According to r²SCAN, Ag6O8Te (R-3) has an average QTAIM atomic volume of Ag of 17.8 Å^3, an average QTAIM atomic volume of Te of 8.8 Å^3 and an average QTAIM atomic volume of O of 11.6 Å^3. According to r2SCAN+rVV10, Cs2I6Sn (Fm-3m) has an average QTAIM atomic volume of Cs of 40.2 Å^3, an average QTAIM atomic volume of Sn of 17.8 Å^3 and an average QTAIM atomic volume of I of 48.9 Å^3. At the r²SCAN level, F6MgSnZn (P312) shows an average QTAIM atomic volume of Mg of 4.5 Å^3, an average QTAIM atomic volume of Zn of 8.6 Å^3, an average QTAIM atomic volume of Sn of 20.1 Å^3 and an average QTAIM atomic volume of F of 15.1 Å^3. At the r2SCAN+rVV10 level, BiCa2LiSe4 (P2/m) shows an average QTAIM atomic volume of Li of 4.2 Å^3, an average QTAIM atomic volume of Ca of 13.8 Å^3, an average QTAIM atomic volume of Bi of 22.8 Å^3 and an average QTAIM atomic volume of Se of 36.5 Å^3. According to r²SCAN, LaNi2Si2 (I4/mmm) has an average QTAIM atomic volume of La of 19.9 Å^3, an average QTAIM atomic volume of Ni of 14.2 Å^3 and an average QTAIM atomic volume of Si of 16.6 Å^3. At the r2SCAN+rVV10 level, ordered Na2Se0.5S0.5 (I41/amd) shows an average QTAIM atomic volume of Na of 10.3 Å^3, an average QTAIM atomic volume of Se of 54.2 Å^3 and an average QTAIM atomic volume of S of 49.0 Å^3. According to r²SCAN, Sc5Rh3 (P63/mcm) has an average QTAIM atomic volume of Sc of 12.8 Å^3 and an average QTAIM atomic volume of Rh of 28.8 Å^3. At the r2SCAN+rVV10 level, LiAlTe2 (I-42d) shows an average QTAIM atomic volume of Li of 4.0 Å^3, an average QTAIM atomic volume of Al of 8.3 Å^3 and an average QTAIM atomic volume of Te of 53.1 Å^3. At the r2SCAN+rVV10 level, C10H2Cl4F3NO2 (P-1) shows an average QTAIM atomic volume of C of 7.5 Å^3, an average QTAIM atomic volume of H of 5.5 Å^3, an average QTAIM atomic volume of O of 17.8 Å^3, an average QTAIM atomic volume of N of 11.2 Å^3, an average QTAIM atomic volume of Cl of 27.7 Å^3 and an average QTAIM atomic volume of F of 15.3 Å^3. According to r²SCAN, SrZn3Al2 (P6/mmm) has an average QTAIM atomic volume of Sr of 19.2 Å^3, an average QTAIM atomic volume of Zn of 21.8 Å^3 and an average QTAIM atomic volume of Al of 14.6 Å^3. At the r2SCAN+rVV10 level, ClI2PbTl (Cmcm) shows an average QTAIM atomic volume of Tl of 31.6 Å^3, an average QTAIM atomic volume of Pb of 26.0 Å^3, an average QTAIM atomic volume of I of 46.7 Å^3 and an average QTAIM atomic volume of Cl of 34.1 Å^3. At the r²SCAN level, Al9Cr3Si (P63/mmc) shows an average QTAIM atomic volume of Cr of 19.2 Å^3, an average QTAIM atomic volume of Al of 12.8 Å^3 and an average QTAIM atomic volume of Si of 18.2 Å^3. At the r²SCAN level, At4O12Si (P-1) shows an average QTAIM atomic volume of Si of 2.6 Å^3, an average QTAIM atomic volume of At of 16.0 Å^3 and an average QTAIM atomic volume of O of 14.5 Å^3. At the r²SCAN level, Mn7SnN2 (P4/mmm) shows an average QTAIM atomic volume of Mn of 12.5 Å^3, an average QTAIM atomic volume of Sn of 23.9 Å^3 and an average QTAIM atomic volume of N of 10.1 Å^3. At the r2SCAN+rVV10 level, ordered MgSe0.75S0.25 (Pmn21) shows an average QTAIM atomic volume of Mg of 6.6 Å^3, an average QTAIM atomic volume of Se of 44.7 Å^3 and an average QTAIM atomic volume of S of 40.1 Å^3. At the r²SCAN level, O20Sn3Ti7 (Cmmm) shows an average QTAIM atomic volume of Ti of 6.9 Å^3, an average QTAIM atomic volume of Sn of 9.7 Å^3 and an average QTAIM atomic volume of O of 12.5 Å^3.